Q: What does r2SCAN give for Y₃CuAl₃Sn₂ in P-62m, hexagonal?
A: The e-ph resistivity at room temperature (I ∥ ab) is 28.42 uOhm cm, the c-axis resistivity due to electron-phonon scattering at room temperature is 34.55 uOhm cm, the electron-phonon coupling parameter is 0.345 and the electronic mean free path at room temperature is 7.311 nm.

Task: estimate the r2SCAN result for Au₂AgGa in P4/mmm, tetragonal (at the lattice parameters of Pd₂AgGa).
Answer: e-ph resistivity at room temperature (I ∥ ab) 5.235 uOhm cm, c-axis resistivity due to electron-phonon scattering at room temperature 6.410 uOhm cm, electron-phonon coupling parameter 0.360 and electronic mean free path at room temperature 16.50 nm

Q: What does PBEsol give for Nb₂Cu in P4/nmm, tetragonal?
A: The e-ph resistivity at room temperature (I ∥ ab) is 22.45 uOhm cm, the c-axis resistivity due to electron-phonon scattering at room temperature is 33.99 uOhm cm, the electron-phonon coupling parameter is 0.615 and the electronic mean free path at room temperature is 4.946 nm.

Q: What does PBEsol give for Nb₂PtAl₃ in P6₃/mmc, hexagonal (at the lattice parameters of Nb₂NiAl₃)?
A: The e-ph resistivity at room temperature (I ∥ ab) is 28.80 uOhm cm, the c-axis resistivity due to electron-phonon scattering at room temperature is 6.781 uOhm cm, the electron-phonon coupling parameter is 0.135 and the electronic mean free path at room temperature is 19.32 nm.

Task: estimate the PBEsol result for Zr2S in P-3m1.
Answer: e-ph resistivity at room temperature (I ∥ ab) 45.06 uOhm cm, c-axis resistivity due to electron-phonon scattering at room temperature 30.50 uOhm cm, electron-phonon coupling parameter 0.302 and electronic mean free path at room temperature 7.053 nm

Task: estimate the r2SCAN result for PdSnTe₂ in R-3m, rhombohedral.
Answer: e-ph resistivity at room temperature (I ∥ ab) 21.55 uOhm cm, c-axis resistivity due to electron-phonon scattering at room temperature 18.90 uOhm cm, electron-phonon coupling parameter 0.730 and electronic mean free path at room temperature 5.453 nm

Task: estimate the r2SCAN result for BaRuAs in P4/nmm.
Answer: e-ph resistivity at room temperature (I ∥ ab) 51.12 uOhm cm, c-axis resistivity due to electron-phonon scattering at room temperature 72.08 uOhm cm, electron-phonon coupling parameter 0.243 and electronic mean free path at room temperature 6.760 nm

Task: estimate the r2SCAN result for TaInS2 in P-6m2 (+1.2% uniaxial strain along [0001]).
Answer: e-ph resistivity at room temperature (I ∥ ab) 37.71 uOhm cm, c-axis resistivity due to electron-phonon scattering at room temperature 58.09 uOhm cm, electron-phonon coupling parameter 0.581 and electronic mean free path at room temperature 5.825 nm

Q: What does PBEsol give for CaCdSi in P4/nmm, tetragonal (at the lattice parameters of CaMgSi)?
A: The e-ph resistivity at room temperature (I ∥ ab) is 44.12 uOhm cm, the c-axis resistivity due to electron-phonon scattering at room temperature is 86.58 uOhm cm, the electron-phonon coupling parameter is 0.216 and the electronic mean free path at room temperature is 9.303 nm.

Q: What does r2SCAN give for La₂P in I4₁/amd, tetragonal?
A: The e-ph resistivity at room temperature (I ∥ ab) is 61.30 uOhm cm, the c-axis resistivity due to electron-phonon scattering at room temperature is 75.45 uOhm cm, the electron-phonon coupling parameter is 0.530 and the electronic mean free path at room temperature is 2.967 nm.

Task: estimate the PBEsol result for TiMoRu₃Ir₃ in P4mm, tetragonal (at the lattice parameters of TiMoRu₃Ni₃).
Answer: e-ph resistivity at room temperature (I ∥ ab) 9.348 uOhm cm, c-axis resistivity due to electron-phonon scattering at room temperature 15.77 uOhm cm, electron-phonon coupling parameter 0.434 and electronic mean free path at room temperature 8.341 nm

Q: What does PBEsol give for PdAuCu in I4mm (on the lattice of PdAuAg)?
A: The e-ph resistivity at room temperature (I ∥ ab) is 4.060 uOhm cm, the c-axis resistivity due to electron-phonon scattering at room temperature is 4.235 uOhm cm, the electron-phonon coupling parameter is 0.180 and the electronic mean free path at room temperature is 24.36 nm.

Q: What does r2SCAN give for BaZnSiGe2 in I4mm?
A: The e-ph resistivity at room temperature (I ∥ ab) is 12.50 uOhm cm, the c-axis resistivity due to electron-phonon scattering at room temperature is 135.2 uOhm cm, the electron-phonon coupling parameter is 0.543 and the electronic mean free path at room temperature is 8.362 nm.

Task: estimate the r2SCAN result for hcp aluminum in P6₃/mmc, hexagonal.
Answer: e-ph resistivity at room temperature (I ∥ ab) 2.598 uOhm cm, c-axis resistivity due to electron-phonon scattering at room temperature 2.194 uOhm cm, electron-phonon coupling parameter 0.437 and electronic mean free path at room temperature 21.50 nm
In the lab, Al (Fm-3m) shows a resistivity of 2.65 μΩ cm (bulk metal) and a resistivity of 2.7 μΩ cm. In the lab, Al (phase not stated) shows an electron–phonon coupling constant of 0.38 (by McMillan's formula, from Tc and Debye temperature, mu* = 0.1).

Task: estimate the r2SCAN result for Ti₂VC₃ in P-3m1, trigonal.
Answer: e-ph resistivity at room temperature (I ∥ ab) 36.47 uOhm cm, c-axis resistivity due to electron-phonon scattering at room temperature 29.77 uOhm cm, electron-phonon coupling parameter 0.528 and electronic mean free path at room temperature 4.177 nm

Q: What does PBEsol give for BaPtSn₃ in I4mm, tetragonal?
A: The e-ph resistivity at room temperature (I ∥ ab) is 18.77 uOhm cm, the c-axis resistivity due to electron-phonon scattering at room temperature is 26.78 uOhm cm, the electron-phonon coupling parameter is 0.317 and the electronic mean free path at room temperature is 10.70 nm.